Simulation summary

Q: What does B2GP-PLYP-D3(BJ)//ωB97X-D3(BJ) give for the gas-phase dissociative electron attachment e⁻ + SiF(OMe)3 → Si(OMe)3 + F⁻ (remark: not checked against measurements)?
A: The thermochemical threshold at 0 K is 3.65 eV.

Task: estimate the ωB97M-V//ωB97X-D3(BJ) result for dissociative ionization of gaseous RuH(CO)4 to RuH(CO)3⁺ + CO + 2e⁻ by electron impact (remark: not checked against measurements; far from the other functionals).
Answer: thermochemical threshold at 0 K 8.46 eV